- La2MgSiO6 (No. 148), -1.2% (0001) biaxial strain: HSE06 hybrid DFT electron band mass 0.62 m0
- hexagonal delafossite CuYO2: MN15-L (remark: doubtful) electron band mass 0.78 m0
- Bi2CdS4 (No. 166), -0.75% uniaxial deformation along [1-100]: HSE06+D3 electron band mass 0.24 m0
- ZnHg2MgTe4 (No. 115), -1% uniaxial deformation along [001]: DFT (PBEsol) electron band mass 0.04 m0
- Cu2MgF12 (No. 115): optB88-vdW (remark: doubtful: the gap is so narrow that the bands may be inverted) electron band mass 0.90 m0
- CoLa2PbSrTe2O12 (No. 146): r2SCAN meta-GGA electron band mass 4.10 m0
- RhTiLiGe (No. 216): DFT (PBEsol) electron band mass 0.78 m0
- Cu4KRbCl4I2 (No. 6), +1.5% (100) biaxial strain: HSE06 hybrid DFT electron band mass 0.37 m0